formula	space group	functional	result	measured
titanium(IV) oxide-II	-	r²SCAN, harmonic	lowest optical phonon frequency ω_opt(Γ) in r2SCAN (< 0 if imaginary) 147 cm^-1; largest vibrational wavenumber at the Brillouin-zone centre (r2SCAN, LO shift omitted) 822 cm^-1; ω_min at cell-doubling q-points (r2SCAN, negative if imaginary) 92 cm^-1; frequency of the most unstable phonon mode from r2SCAN (negative, or 0 if all modes are stable) 0 cm^-1; phonon cutoff frequency from r2SCAN 850 cm^-1; mean vibrational frequency from the r²SCAN functional 393 cm^-1	TiO2 (rutile, P42/mnm): highest zone-centre phonon 826 cm⁻¹ (B2g, highest Raman-active mode)
Br4Tl2Zn	Pnma	r²SCAN+rVV10	net magnetic moment μ 0.0 Bohr magnetons per atom	-
Cu4KS3	Cmcm	r²SCAN+rVV10	cell volume per atom 18 Å3/atom	-
GdP5	P2_1/m	time-dependent LDA	energy loss at the strongest EEL peak by time-dependent density functional theory 17.9 eV	-
silver tetrachloroaurate (AgAuCl4)	I4/mcm	r²SCAN+rVV10	ΔEf -0.6 eV/atom	-
MoO6PbSr2	C2/m	DFT (r2SCAN)	ΔEf -2.4 eV/atom	-
sodium indate (NaInO2)	R-3m	hybrid DFT (HSE06)	calculated band gap Eg 3.6 eV	band gap 3.9 eV (powder)
Na2CdPb	F-43m	r²SCAN, from the optical spectrum	plasma frequency ωp of the free electrons 2.51 eV	-